PW91 gives the (110) surface of YSc4N5 in I4/mmm (9.1 Å film) (remark: doubtful: it includes the strain energy of another functional's geometry) a surface formation energy of 1.05 J/m². rev-vdW-DF2 gives HfSnS<sub>2</sub>Se<sub>2</sub> in Pm, no. 6 an average volume per atom of 24.7 Å^3/atom. PBE gives the (110) surface of delta′-Ti2N in I41/amd (5.8 Å film) (remark: doubtful: it includes the strain energy of another functional's geometry) a surface formation energy of 2.71 J/m². PBE gives the (0001) surface of Mg2Pt3O8 in R-3m (14.5 Å film) (remark: doubtful: it includes the strain energy of another functional's geometry) a surface formation energy of 0.91 J/m². PBEsol gives ordered CdSe<sub>0.5</sub>S<sub>0.5</sub> in P-4m2, no. 115 a conduction-band effective mass of 0.07 m0. PBEsol predicts that the (110) CoNiAl<sub>2</sub> surface in P4/mmm, no. 123 (8.0 Å thick film) has a vacuum work function of 4.91 eV. PBEsol gives the (10-10) Cs<sub>2</sub>MgCdBr<sub>6</sub> surface in P-3m1, no. 164 (19.7 Å thick film) an electron affinity χ of 2.52 eV. HSE06@PBE gives a sheet of ZrSSe in C2/m (1 layer) an electron affinity χ of 4.72 eV.